Computed values

Task: estimate the MS1 result for Al4N2PAs (Amm2).
Answer: volume 15.3 Å³/atom

Q: What does DFT (r2SCAN) give for A15 W3Si (Pm-3n)?
A: The volume is 14.8 Å³/atom.

Q: What does PET-OMat-S (machine-learned potential) give for TaWN (P4/nmm)?
A: The formation energy is -0.72 eV/atom.

Q: What does DFT (r2SCAN) give for ordered TiSe0.5S0.5 (P-6m2) (3 + 3 superlattice)?
A: The density of states within about 0.4 eV of the Fermi level is 0.649 states/eV per atom.

Q: What does DFT-PBEsol give for ordered Sn0.5Ge0.5Se0.25S0.25Te0.5 (Pc) (2 + 2 superlattice)?
A: The calculated band gap is 0.19 eV.

Task: estimate the DFT-PBEsol result for BaSrCa4SeTe5 (Cm) (1 + 1 superlattice) (remark: doubtful).
Answer: electron effective mass 0.34 m_e

Q: What does DFT (r2SCAN) give for Ga2AlBP3Sb (P3m1) (2 + 2 superlattice)?
A: The volume is 20.0 Å³/atom.

Task: estimate the DFT (r2SCAN) result for MgIrRuCoC (Pmm2) (4 + 4 superlattice).
Answer: calculated band gap 0.00 eV

Q: What does hybrid DFT (HSE06) give for ordered Mg2Zn0.5Hg0.5As2 (P3m1) (2 + 2 superlattice)?
A: The median energy of the optical transitions is 3.985 eV.

Q: What does r2SCAN+rVV10 give for CaCo2Ga2 (Fddd)?
A: The formation energy is -0.16 eV/atom.

Q: What does DFT (LDA) give for Ca3MgN (Pm-3m)?
A: The density of states within about 0.4 eV of the Fermi level is 0.699 states/eV per atom.

Q: What does DFT-PBEsol give for ordered CsPbAs0.5P0.5 (R3m) (1 + 1 superlattice)?
A: The volume is 35.6 Å³/atom.

Task: estimate the DFT-PBEsol result for BaCa2Zn2CdIn (R-3m) (2 + 2 superlattice).
Answer: formation energy -0.27 eV/atom

Task: estimate the DFT-PBEsol result for CsRbKCu3AsP (R3m) (2 + 2 superlattice).
Answer: hole mass (harmonic mean over directions) 1.350 m_e

Task: estimate the HISS result for a sheet of BSe.
Answer: calculated smallest direct gap 4.790 eV

Q: What does EV93 give for a 2D sheet of CoSe (two layers, turned 180°, Se over Se)?
A: The density of states within about 0.2 eV of the Fermi level is 0.976 states/eV per atom.